| Crystal | Symmetry | Method | ωp [eV] | RMS Fermi velocity [×10⁵ m/s] | Bulk resistivity × electron mean free path [×10⁻¹⁶ Ω m²] | min. plasma freq. [eV] | max. plasma freq. [eV] | ρλ along the most favorable axis [×10⁻¹⁶ Ω m²] |
|---|---|---|---|---|---|---|---|---|
| HfZr₂Fe | C2/m, no. 12 | r2SCAN meta-GGA | 2.22 | 2.12 | 22.8 | 1.36 | 3.23 | 11.6 |
| La₄As₃Se | I4/mmm, no. 139 | r2SCAN+rVV10 | 3.21 | 6.62 | 31.7 | 3.06 | 3.28 | 30.2 |